Relaxed structures from a DFT study of Cu substituting for Ni at the coincidence interface of NiAl(110) with Ta-terminated WC-type TaN(0001)

They can include metastable forms and reference structures, such as a clean host or a free molecule. Learned potentials proposed many of the starting structures, and made any amorphous part.

A periodic cell (Al78CuN60Ni77Ta80), relaxed in r2SCAN with the first 66 atoms held:
296
Lattice="-8.5906 8.0993 0 -5.7271 -12.149 0 -0.0582 0.4346 23.472" pbc="T T T"
Ni -6.718 -8.091 0.208
Ni -8.602 -3.862 0.227
Ni -9.191 -7.837 0.317
Ni -6.102 -4.305 0.259
Ni -3.56 -4.176 0.258
Ni -12.082 -3.805 0.308
Ni -11.728 -0.152 0.332
Ni -0.564 -0.095 0.284
Ni -8.913 0.208 0.302
Ni -9.167 4.173 0.252
Ni -5.968 4.305 0.345
Al -4.942 -9.923 0.364
Al -4.818 -6.424 0.356
Al -10.448 -5.653 0.384
Al -2.179 -2.166 0.442
Al -10.343 -2.115 0.378
Al -7.555 -1.764 0.414
Al -1.997 1.885 0.4
Al -10.459 2.085 0.374
Al -7.443 2.376 0.408
Al -7.668 6.096 0.378
Al -4.993 -2.033 0.492
Ni -3.462 -0.178 0.512
Ni -6.156 0.343 0.475
Al -4.598 2.141 0.517
Al -7.687 -6.005 0.758
N -4.347 -6.405 20.047
N -5.057 -9.253 20.054
N -7.192 -7.238 20.104
N -9.377 -5.212 20.108
N -6.496 -4.389 20.088
N -3.619 -3.574 20.053
N -11.529 -3.186 20.069
N -8.662 -2.391 20.101
N -5.774 -1.571 20.094
N -2.891 -0.736 20.09
N -10.801 -0.348 20.075
N -7.946 0.446 20.101
N -5.075 1.257 20.11
N -2.199 2.089 20.079
N -10.095 2.502 20.054
N -7.24 3.281 20.074
N -4.354 4.089 20.077
N -9.35 5.323 20.077
N -6.504 6.116 20.08
N -8.64 8.171 20.066
Ta -6.258 -10.439 21.516
Ta -8.389 -8.433 21.543
Ta -5.473 -7.631 21.539
Ta -10.57 -6.49 21.504
Ta -4.807 -4.744 21.475
Ta -12.706 -4.4 21.525
Ta -6.971 -2.798 21.55
Ta -4.045 -1.955 21.532
Ta -12.017 -1.556 21.528
Ta -1.183 -1.141 21.531
Ta -9.159 -0.771 21.541
Ta -11.3 1.288 21.519
Ta -8.502 2.066 21.524
Ta -5.632 2.887 21.543
Ta -10.563 4.123 21.522
Ta -7.689 4.861 21.549
Ta -7.681 -5.612 21.599
Ta -9.924 -3.611 21.555
Ta -6.274 0.002 21.598
Ta -3.388 0.92 21.597
Ni -3.381 -6.101 2.348
Ni -11.93 -1.97 2.341
Ni -6.306 -10.109 2.407
Al -4.82 -8.115 2.394
Ni -11.889 -5.938 2.376
Al -4.812 -4.05 2.413
Al -13.411 -3.988 2.357
Al -1.97 -4.039 2.374
Al -10.449 -3.921 2.401
Ni -8.966 -1.926 2.429
Al -1.959 -0.009 2.429
Al -10.436 0.056 2.373
Ni -9.019 2.126 2.375
Al -7.607 4.181 2.377
Ni -9.126 6.115 2.381
Al -7.703 -8.069 2.472
Ni -6.169 -6.07 2.539
Al -7.59 -3.967 2.47
Ni -3.462 -2.009 2.511
Ni -6.228 -1.932 2.542
Al -7.607 0.132 2.452
Al -4.809 0.071 2.519
Ni -6.155 2.143 2.494
Ni -3.342 2.053 2.527
Al -4.76 4.153 2.454
Ni -9.137 -5.988 2.579
Ni -11.945 -3.951 4.38
Ni -3.368 -3.964 4.426
Al -13.379 -1.957 4.39
Al -10.488 -1.956 4.412
Al -1.924 -1.97 4.449
Ni -11.911 0.051 4.386
Ni -0.498 0.051 4.417
Al -10.498 2.094 4.393
Ni -9.068 4.128 4.374
Ni -6.203 4.109 4.448
Al -7.636 6.148 4.404
Al -7.653 -10.063 4.484
Ni -9.107 -8.021 4.516
Ni -6.227 -8.031 4.456
Al -10.547 -5.992 4.515
Al -7.655 -6.012 4.522
Al -4.754 -6.024 4.465
Ni -9.067 -3.99 4.478
Ni -6.219 -4.015 4.492
Al -7.649 -1.961 4.52
Al -4.817 -1.959 4.537
Ni -3.369 0.048 4.512
Ni -9.056 0.074 4.46
Ni -6.23 0.082 4.543
Al -7.643 2.11 4.472
Al -4.785 2.093 4.532
Ni -6.201 -10.02 6.435
Al -4.752 -8.016 6.425
Ni -3.329 -5.963 6.43
Al -13.383 -3.97 6.404
Ni -11.937 -1.96 6.413
Al -10.51 0.071 6.437
Al -10.491 4.132 6.426
Al -7.621 4.107 6.446
Ni -9.046 6.142 6.447
Al -7.649 -8.011 6.507
Ni -11.972 -5.985 6.509
Ni -6.208 -6.007 6.522
Al -10.527 -3.991 6.47
Al -7.658 -3.979 6.543
Al -4.815 -3.958 6.472
Ni -9.103 -1.971 6.505
Ni -3.336 -1.951 6.501
Al -7.675 0.065 6.545
Al -1.913 0.081 6.459
Ni -9.09 2.102 6.469
Ni -3.347 2.113 6.519
Al -4.809 4.114 6.548
Ni -9.108 -6.011 6.561
Ni -6.248 -1.93 6.566
Al -4.78 0.073 6.56
Ni -6.223 2.062 6.557
Ni -12.034 -4.011 8.43
Ni -3.397 -3.936 8.388
Al -13.37 -1.937 8.435
Ni -11.917 0.055 8.432
Ni -0.487 0.114 8.407
Ni -9.02 4.088 8.398
Al -7.607 -9.983 8.511
Ni -6.137 -7.968 8.463
Al -4.739 -5.961 8.474
Al -10.548 -2.018 8.503
Al -1.85 -1.918 8.486
Ni -9.178 0.026 8.534
Ni -3.248 0.103 8.536
Al -10.552 2.081 8.473
Al -7.666 6.095 8.533
Ni -9.053 -8.002 8.568
Al -10.579 -6.063 8.567
Al -7.645 -5.948 8.561
Ni -9.148 -4.005 8.552
Ni -6.183 -3.92 8.586
Al -7.702 -1.963 8.585
Al -4.747 -1.887 8.55
Ni -6.238 0.064 8.614
Al -7.704 2.022 8.554
Al -4.732 2.076 8.582
Ni -6.26 4.022 8.595
Al -10.525 4.142 10.196
Al -13.58 -4.023 10.441
Ni -12.011 -2.207 10.45
Ni -6.139 -9.784 10.469
Al -4.581 -8.001 10.457
Al -7.479 -7.788 10.529
Al -10.772 -4.205 10.501
Al -1.837 0.274 10.543
Cu -5.981 -5.818 10.646
Ni -3.482 -5.779 10.62
Al -7.725 -4.005 10.573
Al -4.7 -3.587 10.579
Ni -6.386 -1.779 10.643
Al -10.594 -0.118 10.553
Al -4.647 -0.087 10.579
Al -7.829 0.211 10.589
Ni -6.027 1.888 10.621
Al -7.694 3.721 10.596
Al -4.756 4.113 10.579
Ni -9.185 -5.967 10.701
Ni -9.181 -2.096 10.663
Ni -2.888 -1.823 10.723
Ni -3.206 2.238 10.653
Ni -8.967 5.872 10.7
Ni -6.433 5.955 10.698
Ni -9.602 2.046 10.754
Ta -6.278 -10.523 12.83
Ta -11.982 -1.508 12.829
Ta -10.55 4.111 12.825
Ta -8.496 -8.458 12.907
Ta -5.618 -7.641 12.889
Ta -10.556 -6.409 12.902
Ta -7.687 -5.664 12.886
Ta -4.835 -4.854 12.94
Ta -12.633 -4.391 12.886
Ta -9.772 -3.566 12.893
Ta -6.973 -2.783 12.902
Ta -4.185 -1.989 12.876
Ta -1.241 -1.181 12.883
Ta -9.113 -0.72 12.908
Ta -6.277 0.063 12.899
Ta -3.423 0.853 12.89
Ta -11.252 1.285 12.88
Ta -8.328 2.088 12.885
Ta -5.566 2.908 12.91
Ta -7.666 4.971 12.952
N -5.075 -9.27 14.32
N -3.647 -3.59 14.326
N -11.48 -3.164 14.331
N -2.931 -0.768 14.332
N -10.786 -0.341 14.342
N -2.218 2.068 14.334
N -10.054 2.481 14.319
N -9.356 5.33 14.341
N -8.637 8.15 14.33
N -7.236 -7.248 14.36
N -4.349 -6.44 14.355
N -9.345 -5.206 14.351
N -6.503 -4.411 14.357
N -8.636 -2.36 14.359
N -5.797 -1.567 14.36
N -7.913 0.465 14.371
N -5.067 1.272 14.356
N -7.206 3.314 14.381
N -4.363 4.12 14.375
N -6.478 6.144 14.369
Ta -6.259 -10.476 15.749
Ta -11.985 -1.56 15.749
Ta -10.553 4.107 15.743
Ta -8.411 -8.454 15.778
Ta -5.547 -7.647 15.763
Ta -10.551 -6.415 15.785
Ta -7.693 -5.615 15.781
Ta -4.829 -4.808 15.773
Ta -12.698 -4.387 15.763
Ta -9.834 -3.581 15.773
Ta -6.976 -2.78 15.783
Ta -4.113 -1.97 15.766
Ta -1.251 -1.156 15.761
Ta -9.12 -0.748 15.779
Ta -6.258 0.057 15.785
Ta -3.397 0.862 15.773
Ta -11.268 1.272 15.76
Ta -8.405 2.088 15.775
Ta -5.544 2.894 15.788
Ta -7.691 4.923 15.787
N -5.065 -9.259 17.197
N -7.216 -7.233 17.22
N -4.351 -6.427 17.203
N -9.357 -5.207 17.225
N -6.504 -4.402 17.222
N -3.63 -3.584 17.201
N -11.507 -3.18 17.207
N -8.645 -2.374 17.224
N -5.781 -1.564 17.223
N -2.918 -0.751 17.214
N -10.793 -0.349 17.207
N -7.928 0.459 17.225
N -5.064 1.266 17.229
N -2.203 2.078 17.212
N -10.078 2.491 17.2
N -7.214 3.293 17.225
N -4.351 4.1 17.225
N -9.365 5.323 17.206
N -6.497 6.135 17.218
N -8.643 8.159 17.201
Ta -6.258 -10.467 18.642
Ta -5.544 -7.631 18.648
Ta -4.829 -4.797 18.639
Ta -12.703 -4.398 18.648
Ta -11.988 -1.561 18.644
Ta -11.273 1.276 18.641
Ta -10.554 4.115 18.637
Ta -8.407 -8.448 18.663
Ta -10.556 -6.428 18.66
Ta -7.693 -5.614 18.683
Ta -9.842 -3.591 18.665
Ta -6.98 -2.778 18.669
Ta -4.108 -1.958 18.657
Ta -1.245 -1.15 18.652
Ta -9.126 -0.758 18.664
Ta -6.26 0.051 18.68
Ta -3.395 0.868 18.673
Ta -8.412 2.076 18.657
Ta -5.547 2.88 18.67
Ta -7.694 4.916 18.659

A periodic cell (Al78CuN60Ni77Ta80), relaxed in r2SCAN with the first 66 atoms held:
296
Lattice="-8.5906 8.0993 0 -5.7271 -12.149 0 -0.0582 0.4346 23.472" pbc="T T T"
Ni -6.718 -8.091 0.208
Ni -8.602 -3.862 0.227
Ni -9.191 -7.837 0.317
Ni -6.102 -4.305 0.259
Ni -3.56 -4.176 0.258
Ni -12.082 -3.805 0.308
Ni -11.728 -0.152 0.332
Ni -0.564 -0.095 0.284
Ni -8.913 0.208 0.302
Ni -9.167 4.173 0.252
Ni -5.968 4.305 0.345
Al -4.942 -9.923 0.364
Al -4.818 -6.424 0.356
Al -10.448 -5.653 0.384
Al -2.179 -2.166 0.442
Al -10.343 -2.115 0.378
Al -7.555 -1.764 0.414
Al -1.997 1.885 0.4
Al -10.459 2.085 0.374
Al -7.443 2.376 0.408
Al -7.668 6.096 0.378
Al -4.993 -2.033 0.492
Ni -3.462 -0.178 0.512
Ni -6.156 0.343 0.475
Al -4.598 2.141 0.517
Al -7.687 -6.005 0.758
N -4.347 -6.405 20.047
N -5.057 -9.253 20.054
N -7.192 -7.238 20.104
N -9.377 -5.212 20.108
N -6.496 -4.389 20.088
N -3.619 -3.574 20.053
N -11.529 -3.186 20.069
N -8.662 -2.391 20.101
N -5.774 -1.571 20.094
N -2.891 -0.736 20.09
N -10.801 -0.348 20.075
N -7.946 0.446 20.101
N -5.075 1.257 20.11
N -2.199 2.089 20.079
N -10.095 2.502 20.054
N -7.24 3.281 20.074
N -4.354 4.089 20.077
N -9.35 5.323 20.077
N -6.504 6.116 20.08
N -8.64 8.171 20.066
Ta -6.258 -10.439 21.516
Ta -8.389 -8.433 21.543
Ta -5.473 -7.631 21.539
Ta -10.57 -6.49 21.504
Ta -4.807 -4.744 21.475
Ta -12.706 -4.4 21.525
Ta -6.971 -2.798 21.55
Ta -4.045 -1.955 21.532
Ta -12.017 -1.556 21.528
Ta -1.183 -1.141 21.531
Ta -9.159 -0.771 21.541
Ta -11.3 1.288 21.519
Ta -8.502 2.066 21.524
Ta -5.632 2.887 21.543
Ta -10.563 4.123 21.522
Ta -7.689 4.861 21.549
Ta -7.681 -5.612 21.599
Ta -9.924 -3.611 21.555
Ta -6.274 0.002 21.598
Ta -3.388 0.92 21.597
Ni -3.38 -6.1 2.347
Ni -11.928 -1.969 2.341
Ni -6.303 -10.109 2.408
Al -4.817 -8.114 2.395
Ni -11.884 -5.937 2.376
Al -13.407 -3.987 2.357
Al -4.809 -4.048 2.413
Al -1.968 -4.038 2.374
Al -10.445 -3.92 2.402
Ni -8.963 -1.923 2.431
Al -1.957 -0.009 2.427
Al -10.434 0.058 2.373
Ni -9.017 2.127 2.374
Al -7.603 4.183 2.376
Ni -9.123 6.116 2.381
Al -7.7 -8.068 2.472
Ni -6.167 -6.068 2.538
Al -7.586 -3.964 2.469
Ni -3.46 -2.006 2.512
Ni -6.226 -1.928 2.542
Al -7.604 0.135 2.45
Al -4.806 0.073 2.518
Ni -6.149 2.146 2.49
Ni -3.338 2.054 2.525
Al -4.754 4.156 2.453
Ni -9.133 -5.986 2.579
Ni -3.366 -3.96 4.426
Ni -11.938 -3.946 4.383
Al -13.375 -1.956 4.391
Al -10.482 -1.952 4.411
Al -1.92 -1.968 4.447
Ni -0.493 0.048 4.412
Ni -11.908 0.053 4.386
Al -10.496 2.098 4.391
Ni -9.063 4.131 4.372
Ni -6.192 4.113 4.444
Al -7.627 6.15 4.402
Al -7.648 -10.062 4.484
Ni -9.101 -8.018 4.518
Ni -6.225 -8.03 4.458
Al -10.537 -5.988 4.519
Al -7.654 -6.01 4.52
Al -4.748 -6.023 4.464
Ni -9.06 -3.985 4.478
Ni -6.215 -4.013 4.493
Al -7.641 -1.957 4.523
Al -4.816 -1.956 4.538
Ni -9.049 0.079 4.456
Ni -6.224 0.088 4.539
Ni -3.365 0.05 4.511
Al -7.634 2.115 4.466
Al -4.778 2.096 4.53
Ni -6.199 -10.016 6.435
Al -4.749 -8.013 6.424
Ni -3.328 -5.96 6.435
Al -13.377 -3.965 6.402
Ni -11.929 -1.954 6.415
Al -10.501 0.077 6.432
Al -10.485 4.137 6.423
Al -7.608 4.114 6.436
Ni -9.039 6.147 6.441
Al -7.642 -8.007 6.514
Ni -11.962 -5.978 6.51
Ni -6.206 -6.005 6.509
Al -10.516 -3.987 6.473
Al -7.653 -3.976 6.545
Al -4.803 -3.954 6.474
Ni -9.094 -1.964 6.504
Ni -3.331 -1.945 6.497
Al -7.665 0.067 6.543
Al -1.907 0.087 6.457
Ni -9.076 2.108 6.453
Ni -3.34 2.115 6.519
Ni -9.092 -6.006 6.574
Ni -6.239 -1.935 6.578
Al -4.776 0.075 6.561
Ni -6.211 2.068 6.552
Al -4.798 4.12 6.551
Ni -12.027 -4.001 8.427
Ni -3.377 -3.927 8.403
Al -13.369 -1.93 8.432
Ni -11.909 0.04 8.422
Ni -0.481 0.125 8.404
Al -10.53 2.087 8.446
Ni -9.001 4.099 8.38
Al -7.6 -9.973 8.516
Ni -6.127 -7.948 8.478
Al -4.744 -5.95 8.465
Al -10.532 -2.018 8.501
Al -1.841 -1.904 8.477
Ni -9.172 0.037 8.534
Ni -3.244 0.111 8.534
Al -7.693 2.03 8.545
Al -7.657 6.108 8.531
Ni -9.04 -7.993 8.581
Al -10.572 -6.057 8.57
Al -7.619 -5.94 8.579
Ni -9.135 -4.007 8.564
Ni -6.17 -3.916 8.578
Al -7.696 -1.96 8.589
Al -4.736 -1.881 8.554
Ni -6.235 0.07 8.616
Al -4.724 2.085 8.583
Ni -6.256 4.03 8.593
Al -10.462 4.181 10.19
Al -13.571 -3.999 10.435
Ni -12.004 -2.188 10.436
Ni -6.134 -9.775 10.476
Al -4.59 -7.974 10.46
Al -10.771 -4.194 10.499
Al -1.835 0.267 10.541
Al -7.449 -7.746 10.553
Ni -5.953 -5.826 10.581
Cu -3.46 -5.724 10.631
Al -7.676 -4.027 10.577
Al -4.76 -3.577 10.586
Al -10.586 -0.134 10.553
Al -4.642 -0.08 10.578
Al -7.833 0.225 10.589
Ni -6.025 1.892 10.619
Al -7.685 3.728 10.593
Al -4.748 4.116 10.581
Ni -9.189 -5.956 10.702
Ni -9.162 -2.111 10.668
Ni -6.395 -1.753 10.654
Ni -2.898 -1.837 10.71
Ni -3.19 2.247 10.658
Ni -8.948 5.911 10.707
Ni -6.427 5.962 10.699
Ni -9.615 2.046 10.752
Ta -6.288 -10.523 12.83
Ta -11.987 -1.51 12.825
Ta -10.553 4.104 12.826
Ta -8.499 -8.459 12.908
Ta -5.63 -7.644 12.892
Ta -10.557 -6.407 12.902
Ta -7.686 -5.67 12.883
Ta -4.86 -4.873 12.929
Ta -12.638 -4.393 12.884
Ta -9.775 -3.566 12.894
Ta -6.981 -2.777 12.906
Ta -4.191 -1.994 12.873
Ta -1.249 -1.182 12.885
Ta -9.114 -0.723 12.909
Ta -6.28 0.066 12.899
Ta -3.428 0.854 12.89
Ta -11.255 1.27 12.897
Ta -8.335 2.091 12.886
Ta -5.571 2.91 12.909
Ta -7.669 4.972 12.952
N -5.078 -9.273 14.32
N -3.652 -3.593 14.32
N -11.484 -3.166 14.331
N -2.936 -0.769 14.331
N -10.789 -0.344 14.347
N -2.223 2.067 14.335
N -10.057 2.48 14.322
N -9.362 5.328 14.34
N -8.642 8.148 14.329
N -7.24 -7.248 14.362
N -4.358 -6.444 14.358
N -9.348 -5.207 14.35
N -6.507 -4.413 14.355
N -8.639 -2.36 14.361
N -5.8 -1.567 14.359
N -7.917 0.465 14.371
N -5.071 1.273 14.356
N -7.209 3.314 14.381
N -4.366 4.12 14.375
N -6.482 6.144 14.368
Ta -6.262 -10.478 15.749
Ta -11.988 -1.562 15.749
Ta -10.558 4.106 15.743
Ta -8.414 -8.454 15.779
Ta -5.55 -7.649 15.764
Ta -10.554 -6.416 15.785
Ta -7.696 -5.615 15.781
Ta -4.831 -4.808 15.771
Ta -12.701 -4.388 15.762
Ta -9.837 -3.582 15.773
Ta -6.978 -2.781 15.783
Ta -4.116 -1.972 15.764
Ta -1.255 -1.157 15.761
Ta -9.122 -0.749 15.78
Ta -6.261 0.057 15.785
Ta -3.401 0.861 15.774
Ta -11.272 1.272 15.763
Ta -8.407 2.088 15.775
Ta -5.546 2.894 15.788
Ta -7.694 4.923 15.787
N -5.067 -9.261 17.198
N -7.218 -7.234 17.221
N -4.353 -6.427 17.203
N -9.359 -5.207 17.225
N -6.506 -4.403 17.221
N -3.632 -3.584 17.2
N -11.509 -3.181 17.207
N -8.647 -2.374 17.224
N -5.783 -1.564 17.223
N -2.92 -0.751 17.213
N -10.795 -0.35 17.208
N -7.929 0.459 17.225
N -5.066 1.266 17.229
N -2.205 2.077 17.212
N -10.08 2.49 17.201
N -7.216 3.293 17.225
N -4.353 4.1 17.225
N -9.367 5.323 17.206
N -6.499 6.135 17.218
N -8.646 8.158 17.201
Ta -6.26 -10.467 18.642
Ta -5.545 -7.632 18.648
Ta -4.83 -4.797 18.638
Ta -12.704 -4.398 18.648
Ta -11.989 -1.561 18.644
Ta -11.274 1.276 18.642
Ta -10.555 4.115 18.637
Ta -8.408 -8.448 18.663
Ta -10.557 -6.428 18.66
Ta -7.693 -5.614 18.682
Ta -9.843 -3.592 18.665
Ta -6.981 -2.778 18.669
Ta -4.11 -1.958 18.657
Ta -1.247 -1.15 18.652
Ta -9.127 -0.759 18.664
Ta -6.261 0.051 18.68
Ta -3.396 0.868 18.673
Ta -8.413 2.076 18.657
Ta -5.548 2.88 18.67
Ta -7.695 4.916 18.659

A periodic cell (Al78CuN60Ni77Ta80), relaxed in r2SCAN with the first 66 atoms held:
296
Lattice="-8.5906 8.0993 0 -5.7271 -12.149 0 -0.0582 0.4346 23.472" pbc="T T T"
Ni -6.718 -8.091 0.208
Ni -8.602 -3.862 0.227
Ni -9.191 -7.837 0.317
Ni -6.102 -4.305 0.259
Ni -3.56 -4.176 0.258
Ni -12.082 -3.805 0.308
Ni -11.728 -0.152 0.332
Ni -0.564 -0.095 0.284
Ni -8.913 0.208 0.302
Ni -9.167 4.173 0.252
Ni -5.968 4.305 0.345
Al -4.942 -9.923 0.364
Al -4.818 -6.424 0.356
Al -10.448 -5.653 0.384
Al -2.179 -2.166 0.442
Al -10.343 -2.115 0.378
Al -7.555 -1.764 0.414
Al -1.997 1.885 0.4
Al -10.459 2.085 0.374
Al -7.443 2.376 0.408
Al -7.668 6.096 0.378
Al -4.993 -2.033 0.492
Ni -3.462 -0.178 0.512
Ni -6.156 0.343 0.475
Al -4.598 2.141 0.517
Al -7.687 -6.005 0.758
N -4.347 -6.405 20.047
N -5.057 -9.253 20.054
N -7.192 -7.238 20.104
N -9.377 -5.212 20.108
N -6.496 -4.389 20.088
N -3.619 -3.574 20.053
N -11.529 -3.186 20.069
N -8.662 -2.391 20.101
N -5.774 -1.571 20.094
N -2.891 -0.736 20.09
N -10.801 -0.348 20.075
N -7.946 0.446 20.101
N -5.075 1.257 20.11
N -2.199 2.089 20.079
N -10.095 2.502 20.054
N -7.24 3.281 20.074
N -4.354 4.089 20.077
N -9.35 5.323 20.077
N -6.504 6.116 20.08
N -8.64 8.171 20.066
Ta -6.258 -10.439 21.516
Ta -8.389 -8.433 21.543
Ta -5.473 -7.631 21.539
Ta -10.57 -6.49 21.504
Ta -4.807 -4.744 21.475
Ta -12.706 -4.4 21.525
Ta -6.971 -2.798 21.55
Ta -4.045 -1.955 21.532
Ta -12.017 -1.556 21.528
Ta -1.183 -1.141 21.531
Ta -9.159 -0.771 21.541
Ta -11.3 1.288 21.519
Ta -8.502 2.066 21.524
Ta -5.632 2.887 21.543
Ta -10.563 4.123 21.522
Ta -7.689 4.861 21.549
Ta -7.681 -5.612 21.599
Ta -9.924 -3.611 21.555
Ta -6.274 0.002 21.598
Ta -3.388 0.92 21.597
Ni -3.384 -6.099 2.347
Ni -11.93 -1.968 2.341
Ni -6.305 -10.108 2.405
Al -4.821 -8.114 2.394
Ni -11.887 -5.937 2.377
Al -13.409 -3.987 2.359
Al -4.814 -4.047 2.412
Al -1.972 -4.037 2.372
Al -10.449 -3.92 2.405
Ni -8.968 -1.922 2.431
Al -1.958 -0.008 2.428
Al -10.438 0.058 2.373
Ni -9.02 2.126 2.374
Al -7.606 4.182 2.377
Ni -9.125 6.115 2.382
Al -7.703 -8.067 2.472
Ni -6.171 -6.067 2.541
Al -7.592 -3.963 2.471
Ni -3.463 -2.005 2.511
Ni -6.23 -1.927 2.542
Al -7.607 0.136 2.451
Al -4.809 0.074 2.519
Ni -6.153 2.147 2.492
Ni -3.341 2.054 2.525
Al -4.757 4.156 2.454
Ni -9.135 -5.986 2.582
Al -4.789 -10.056 4.391
Ni -11.944 -3.952 4.388
Ni -3.373 -3.96 4.421
Al -10.49 -1.953 4.414
Al -1.926 -1.966 4.447
Ni -0.498 0.05 4.417
Ni -11.916 0.052 4.384
Al -10.505 2.097 4.39
Ni -9.072 4.13 4.371
Ni -6.199 4.113 4.446
Al -7.636 6.15 4.404
Al -7.649 -10.061 4.48
Ni -9.103 -8.017 4.518
Ni -6.227 -8.028 4.457
Al -10.542 -5.988 4.521
Al -7.655 -6.008 4.526
Al -4.755 -6.021 4.465
Ni -9.066 -3.985 4.484
Ni -6.22 -4.01 4.492
Al -7.648 -1.955 4.523
Al -4.82 -1.952 4.537
Ni -9.056 0.08 4.457
Ni -6.23 0.091 4.543
Ni -3.369 0.052 4.512
Al -7.643 2.115 4.468
Al -4.783 2.098 4.531
Ni -6.205 -10.015 6.435
Al -4.755 -8.011 6.428
Ni -3.34 -5.96 6.435
Al -13.387 -3.965 6.409
Ni -11.94 -1.957 6.417
Al -10.514 0.075 6.432
Al -10.498 4.137 6.417
Al -7.624 4.115 6.434
Ni -9.052 6.146 6.448
Al -7.646 -8.002 6.513
Ni -11.973 -5.98 6.513
Ni -6.202 -6.001 6.522
Al -10.525 -3.986 6.477
Al -7.659 -3.974 6.548
Al -4.813 -3.953 6.469
Ni -9.1 -1.962 6.506
Ni -3.34 -1.944 6.499
Al -7.669 0.07 6.545
Al -1.916 0.088 6.463
Ni -9.101 2.108 6.454
Ni -3.334 2.12 6.508
Al -4.803 4.126 6.546
Ni -9.097 -6.002 6.578
Ni -6.245 -1.935 6.572
Al -4.783 0.08 6.562
Ni -6.223 2.074 6.556
Ni -12.039 -4.001 8.434
Ni -3.388 -3.923 8.383
Al -13.378 -1.925 8.437
Ni -11.917 0.051 8.432
Ni -0.495 0.126 8.415
Ni -9.026 4.11 8.378
Al -7.602 -9.964 8.524
Ni -6.137 -7.948 8.472
Al -4.744 -5.943 8.499
Al -10.545 -2.016 8.502
Al -1.859 -1.902 8.485
Ni -9.183 0.029 8.519
Ni -3.259 0.131 8.544
Al -7.737 2.032 8.53
Al -10.558 2.086 8.466
Al -7.673 6.114 8.532
Ni -9.048 -7.987 8.58
Al -10.58 -6.05 8.571
Al -7.622 -5.933 8.581
Ni -9.144 -4.002 8.569
Ni -6.173 -3.905 8.582
Al -7.696 -1.955 8.589
Al -4.743 -1.875 8.555
Ni -6.229 0.094 8.637
Al -4.719 2.107 8.552
Ni -6.274 4.044 8.573
Al -10.515 4.148 10.189
Al -13.581 -3.999 10.446
Ni -12.014 -2.181 10.437
Ni -6.124 -9.754 10.492
Al -4.591 -7.937 10.459
Al -7.454 -7.743 10.549
Al -10.782 -4.192 10.507
Ni -5.974 -5.808 10.6
Ni -3.448 -5.764 10.613
Al -7.677 -4.014 10.576
Al -4.714 -3.612 10.568
Ni -6.366 -1.771 10.649
Al -10.6 -0.119 10.55
Al -4.619 -0.098 10.593
Al -7.866 0.154 10.583
Al -1.84 0.284 10.551
Cu -6.083 1.87 10.613
Al -7.728 3.769 10.574
Al -4.752 4.144 10.58
Ni -9.176 -5.942 10.703
Ni -9.177 -2.112 10.665
Ni -2.889 -1.833 10.725
Ni -9.574 2.041 10.733
Ni -3.213 2.254 10.653
Ni -8.979 5.9 10.695
Ni -6.448 5.971 10.697
Ta -6.278 -10.526 12.836
Ta -11.986 -1.509 12.826
Ta -10.548 4.105 12.821
Ta -8.494 -8.461 12.907
Ta -5.631 -7.646 12.89
Ta -10.551 -6.403 12.901
Ta -7.679 -5.669 12.883
Ta -4.844 -4.873 12.92
Ta -12.634 -4.392 12.889
Ta -9.77 -3.566 12.895
Ta -6.976 -2.78 12.906
Ta -4.187 -1.996 12.874
Ta -1.241 -1.183 12.885
Ta -9.119 -0.722 12.912
Ta -6.269 0.061 12.901
Ta -3.423 0.85 12.9
Ta -11.252 1.283 12.875
Ta -8.322 2.091 12.879
Ta -5.551 2.91 12.924
Ta -7.662 4.971 12.949
N -5.075 -9.272 14.322
N -4.352 -6.442 14.35
N -3.647 -3.594 14.319
N -11.48 -3.165 14.332
N -2.93 -0.772 14.334
N -10.789 -0.342 14.342
N -2.216 2.067 14.339
N -10.051 2.48 14.315
N -9.355 5.328 14.339
N -8.637 8.147 14.333
N -7.236 -7.248 14.363
N -9.344 -5.206 14.351
N -6.502 -4.414 14.353
N -8.637 -2.36 14.361
N -5.797 -1.568 14.361
N -7.915 0.465 14.369
N -5.062 1.267 14.364
N -7.204 3.314 14.38
N -4.361 4.12 14.376
N -6.478 6.143 14.369
Ta -11.985 -1.561 15.749
Ta -10.553 4.105 15.74
Ta -6.259 -10.478 15.752
Ta -8.41 -8.454 15.78
Ta -5.546 -7.648 15.763
Ta -10.551 -6.416 15.786
Ta -7.693 -5.615 15.78
Ta -4.828 -4.808 15.767
Ta -12.697 -4.388 15.764
Ta -9.834 -3.581 15.774
Ta -6.975 -2.781 15.783
Ta -4.113 -1.973 15.765
Ta -1.25 -1.158 15.762
Ta -9.12 -0.748 15.779
Ta -6.259 0.056 15.786
Ta -3.396 0.86 15.777
Ta -11.268 1.272 15.757
Ta -8.404 2.087 15.773
Ta -5.543 2.893 15.79
Ta -7.69 4.922 15.787
N -5.065 -9.26 17.198
N -7.215 -7.233 17.221
N -4.35 -6.427 17.2
N -9.356 -5.208 17.225
N -6.504 -4.403 17.22
N -3.63 -3.586 17.199
N -11.507 -3.18 17.208
N -8.645 -2.374 17.224
N -5.781 -1.565 17.223
N -2.917 -0.752 17.214
N -10.793 -0.349 17.206
N -7.928 0.459 17.224
N -5.065 1.266 17.231
N -2.202 2.077 17.214
N -10.078 2.49 17.198
N -7.214 3.292 17.225
N -4.351 4.1 17.226
N -9.364 5.322 17.206
N -6.496 6.135 17.218
N -8.643 8.158 17.202
Ta -6.258 -10.467 18.643
Ta -5.543 -7.631 18.648
Ta -4.828 -4.797 18.637
Ta -12.703 -4.398 18.648
Ta -11.988 -1.561 18.644
Ta -11.273 1.276 18.64
Ta -10.554 4.114 18.637
Ta -8.407 -8.448 18.664
Ta -10.556 -6.428 18.66
Ta -7.692 -5.614 18.682
Ta -9.842 -3.592 18.666
Ta -6.98 -2.779 18.669
Ta -4.108 -1.959 18.657
Ta -1.245 -1.151 18.653
Ta -9.126 -0.759 18.664
Ta -6.26 0.051 18.68
Ta -3.395 0.868 18.674
Ta -8.412 2.076 18.656
Ta -5.547 2.88 18.671
Ta -7.694 4.915 18.659
